Compound & System & Functional & Remark & Result \\
\hline
polar orthorhombic (Pca21) HfO2 with Sc on 6.25% of the cation sites and compensating vacancies on 1.56% of the O sites & (111) film at +2% biaxial strain, one quasi-random Hf30Sc2O63 cell, uniform polarization reversal with the polar and spacer layers swapping roles & HSE06 on r2SCAN+rVV10 geometries & another path to the same state is lower & calculated band gap (at the transition state) 5.4 eV \\
single quintuple layer of Ga$_2$SeTe$_2$ in the α-In$_2$Se$_3$ type with Se-Ga-Te-Ga-Te atomic sheets from the bottom & initialized polar with the tetrahedrally coordinated metal underneath the octahedrally coordinated one, then relaxed & DFT (PBEsol) & not checked against measurements; rough, as the gap is nearly or fully closed; another form is lower than the polar one; a negative gap means that bands overlap & calculated band gap -0.2 eV \\